crystal	space group	system	method	quadrupole coupling eQVzz/h of ⁶⁹Ga [MHz]	field-gradient asymmetry η	net spin on the atom (in its Voronoi cell) [electrons]	net s spin on the atom (in its PAW sphere) [electrons]	net p spin on the atom (in its PAW sphere) [electrons]	net d spin on the atom (in its PAW sphere) [electrons]
GaN	-	arsenic-magnesium pair (As_N–Mg_Ga), charge 0, spin 1/2, about C3v symmetry, nucleus: Ga with 3 N at 1.92 to 1.94 Å and 1 As at 2.29 Å, 2.29 Å from the atom with the most spin, mean of 3 alike	DFT-HSE06	13.4	0.81	0.015	-0.002	0.003	0.005
β-Ga2O3	C2/m	C on O's site next to Mg on Ga's site, charge +2, spin 1/2, on the O site with 3 Ga at a mean 1.91 Å and the Ga site with 6 O at a mean 2.00 Å, about C1 symmetry, nucleus: Ga with 5 O at 1.88 to 2.05 Å, 2.49 Å from the atom with the most spin	DFT-HSE06	26.1	0.28	0.026	-0.002	0.004	0.009